First-principles data

Formula & Functional & Remark & Result \\
\hline
cubic Mo3Ga (110) deposited on cubic ZnSe (110) & r2SCAN+rVV10 & this method failed a lab check: work of separation & interfacial work of separation 2.29 J m-2 \\
film of Sc (0001) on Ti2N (111) & r2SCAN+rVV10 & - & interfacial work of separation 3.02 J m-2; work of adhesion (capped at twice the metal surface energy) 3.00 J m-2; wetting angle 0 °; interface spacing 2.20 Å \\
L10 MnPt (110) deposited on B2 HoRh (111) & r2SCAN+rVV10 & - & interfacial work of separation 3.36 J m-2; d_min (film–substrate) 2.45 Å; contact potential difference Φ(MnPt) − Φ(HoRh) 0.73 eV \\
orthorhombic Sb2S3 (100) deposited on tetragonal AlInP2 (100) [zincblende (110)] & r2SCAN+rVV10 & - & interfacial work of separation 0.37 J m-2; d_min (film–substrate) 2.12 Å; interfacial dipole energy -0.06 eV \\
P6/mmm MgB2(10-10) on C2/m CuNbO3(110) & r2SCAN+rVV10 & this method failed a lab check: work of separation & interfacial work of separation 2.70 J m-2 \\
cubic GaAs (110) deposited on cubic CeO2 (110) & r2SCAN+rVV10 & - & interfacial work of separation 1.31 J m-2; d_min (film–substrate) 1.89 Å; interfacial dipole energy 1.62 eV \\
hexagonal BeO (0001)A deposited on monoclinic InNbO4 (010) & r2SCAN+rVV10 & - & interfacial work of separation 2.18 J m-2; d_min (film–substrate) 1.57 Å; interfacial dipole energy -0.50 eV \\
film of NiAl (110) on TiSi-terminated Ti5Si3 (10−11) & r2SCAN+rVV10 & - & interfacial work of separation 2.87 J m-2; work of adhesion (capped at twice the metal surface energy) 2.87 J m-2; wetting angle 64 °; interface spacing 1.70 Å \\